Computed values

Cu (space group Fm-3m), interstitial N, most stable site, N next to 6 Cu; r²SCAN; d_min(N-Cu): 1.92 Å; distance between the N atom and the closest Cu site of the perfect lattice: 1.79 Å